{"formula": "monoclinic GePbSSe", "sg": "#6", "xc": "DFT (LDA)", "remark": "doubtful: the gap is so narrow that the bands may be inverted", "electron band mass [m_0]": 0.17}
{"formula": "PbMgSSe", "sg": "R3m", "case": "at 4 GPa", "xc": "r2SCAN+rVV10", "calculated Eg (direct) [eV]": 2.718}
{"formula": "2H-SSeW", "case": "-2% biaxial strain in the (0001) plane", "xc": "PET-OMAD-S+D3(BJ) (machine-learned potential)", "ΔE vs. the undeformed cell [meV/atom]": 13.45, "mean biaxial stress (tension positive) [GPa]": -6.307}
{"formula": "cubic ordered Ta0.5Nb0.5Co2", "sg": "#216", "case": "-2.4% uniaxial strain along [001]", "xc": "PET-OMat-S (machine-learned potential)", "average volume per atom [Å3/atom]": 12.5}
{"formula": "monoclinic NiSi4Ti3", "sg": "#6", "case": "+1.5% biaxial strain in the (001) plane", "xc": "DFT-r2SCAN", "DOS near EF (about ±0.2 eV) [states/eV per atom]": 0.443}
{"formula": "trigonal ordered In0.5Al0.5N", "sg": "#156", "xc": "PET-MAD-S 1.6 (machine-learned potential)", "formation enthalpy [eV/atom]": -0.77}
{"formula": "trigonal C6Mo3TaW2", "sg": "#156", "case": "+1.5% biaxial strain in the (0001) plane", "xc": "revPBE", "DOS near EF (about ±0.4 eV) [states/eV per atom]": 0.300}
{"formula": "tetragonal HfO8TiZr2", "sg": "#111", "case": "+3% uniaxial strain along [001], other dimensions held", "xc": "PET-MAD-S 1.6 (machine-learned potential)", "ΔE vs. the undeformed cell [meV/atom]": 9.398, "uniaxial stress σ (positive in tension) [GPa]": 8.363}
{"formula": "trigonal AlIn2Sb3", "sg": "#156", "xc": "DFT-PBEsol", "G_VRH [GPa]": 22.95, "Young's modulus (Voigt–Reuss–Hill average) [GPa]": 59.06, "elastic tensor component C11 [GPa]": 80.68, "elastic tensor component C12 [GPa]": 31.44, "elastic tensor component C13 [GPa]": 26.20, "elastic tensor component C33 [GPa]": 86.68}
{"formula": "trigonal MoS2Te2W", "sg": "#156", "xc": "DFT (LDA)", "calculated energy band gap [eV]": 0.44}
{"formula": "Ge2N2O", "sg": "Cmc21", "xc": "PBE+D3", "calculated Eg (direct) [eV]": 2.772}
{"formula": "Cd3Zn3Ga2", "sg": "Amm2", "xc": "DFT (LDA)", "calculated energy band gap [eV]": 0.00}